Simulation summary

r2SCAN meta-GGA predicts that MgTiTa in P4/nmm has a shear modulus of 47.4 GPa, a Young's modulus of 120 GPa, a Poisson ratio of 0.26, a density of 7.29 g/cm³, a hydrostatic bulk modulus of 81.7 GPa and a universal anisotropy index of 1.5.
r2SCAN meta-GGA predicts that TiNbB₂ in Amm2, #38 has a shear modulus of 199 GPa, a Young's modulus of 469 GPa, a Poisson ratio of 0.18, a density of 6.13 g/cm³, a hydrostatic bulk modulus of 243 GPa and a universal anisotropy index of 0.09.
r2SCAN meta-GGA gives Mg₃Rh₂Pt in P3̄m1, #164 a shear modulus of 68.2 GPa, a Young's modulus of 175 GPa, a Poisson ratio of 0.28, a density of 8.80 g/cm³, a hydrostatic bulk modulus of 132 GPa and a universal anisotropy index of 0.32.
r2SCAN meta-GGA gives Nd₂Ti₄O₁₁ in C2/c, #15 a shear modulus of 68.8 GPa, a Young's modulus of 179 GPa, a Poisson ratio of 0.30, a density of 5.22 g/cm³, a hydrostatic bulk modulus of 148 GPa and a universal anisotropy index of 0.46.
r2SCAN+rVV10 gives Cs₂LiScCl₆ in R3̄m, #166 a shear modulus of 14.3 GPa, a Young's modulus of 35.8 GPa, a Poisson ratio of 0.25, a density of 3.28 g/cm³, a hydrostatic bulk modulus of 24.2 GPa and a universal anisotropy index of 0.11.
r2SCAN meta-GGA predicts that Sc₂N in P6₃mc, #186 has a shear modulus of 53.2 GPa, a Young's modulus of 136 GPa, a Poisson ratio of 0.28, a density of 3.58 g/cm³, a hydrostatic bulk modulus of 103 GPa and a universal anisotropy index of 2.9.
r2SCAN meta-GGA predicts that Ca₃PtAl₃Ge₂ in P6̄2m, #189 has a shear modulus of 56.1 GPa, a Young's modulus of 135 GPa, a Poisson ratio of 0.20, a density of 4.94 g/cm³, a hydrostatic bulk modulus of 75.5 GPa and a universal anisotropy index of 0.27.
r2SCAN+U gives Sr2NiO4 in Fd-3m a shear modulus of 35.8 GPa, a Young's modulus of 96.1 GPa, a Poisson ratio of 0.34, a density of 4.61 g/cm³, a hydrostatic bulk modulus of 102 GPa and a universal anisotropy index of 0.93.
r2SCAN+rVV10 predicts that Y6Bi5Sb in C2/m has a shear modulus of 37.6 GPa, a Young's modulus of 93.5 GPa, a Poisson ratio of 0.25, a density of 7.62 g/cm³, a hydrostatic bulk modulus of 61.1 GPa and a universal anisotropy index of 1.1.
r2SCAN+rVV10 gives alpha-PdCl₂ in Pnnm, #58 a shear modulus of 10.5 GPa, a Young's modulus of 27.4 GPa, a Poisson ratio of 0.30, a density of 4.37 g/cm³, a hydrostatic bulk modulus of 17.4 GPa and a universal anisotropy index of 7.0. In experiments on it, the density is 4 g/cm³ (rhombic).
r2SCAN meta-GGA predicts that TiMnPt2Ga2 in P-3m1 has a shear modulus of 55.8 GPa, a Young's modulus of 150 GPa, a Poisson ratio of 0.34, a density of 11.6 g/cm³, a hydrostatic bulk modulus of 153 GPa and a universal anisotropy index of 0.76.
r2SCAN meta-GGA gives CaPt₄Ag in F4̄3m, #216 a shear modulus of 69.5 GPa, a Young's modulus of 183 GPa, a Poisson ratio of 0.32, a density of 14.4 g/cm³, a hydrostatic bulk modulus of 165 GPa and a universal anisotropy index of 0.25.
r2SCAN meta-GGA predicts that YbAlO₃ in Pnma, #62 has a shear modulus of 126 GPa, a Young's modulus of 316 GPa, a Poisson ratio of 0.26, a density of 8.27 g/cm³, a hydrostatic bulk modulus of 217 GPa and a universal anisotropy index of 0.23.
r2SCAN meta-GGA gives La₂Pd₅Si₂ in P4/mmm, #123 a shear modulus of 41.5 GPa, a Young's modulus of 112 GPa, a Poisson ratio of 0.35, a density of 8.64 g/cm³, a hydrostatic bulk modulus of 120 GPa and a universal anisotropy index of 0.40.
r2SCAN meta-GGA predicts that BaPd2Si2 in Cmcm has a shear modulus of 29.8 GPa, a Young's modulus of 77.3 GPa, a Poisson ratio of 0.30, a density of 5.97 g/cm³, a hydrostatic bulk modulus of 58.6 GPa and a universal anisotropy index of 5.4.
r2SCAN meta-GGA predicts that Cu₃HfSe₄ in P4̄3m, #215 has a shear modulus of 17.1 GPa, a Young's modulus of 43.6 GPa, a Poisson ratio of 0.28, a density of 6.18 g/cm³, a hydrostatic bulk modulus of 32.8 GPa and a universal anisotropy index of 0.52.